DFT results

Crystal; Space group; System; Theory; Density of states within about 0.4 eV of the Fermi level [states/eV per atom]
ordered Sn₀.₈₇₅Si₀.₁₂₅C; P3m1, #156; lattice fixed to that of Ge₇SiC₈; WC; 0.178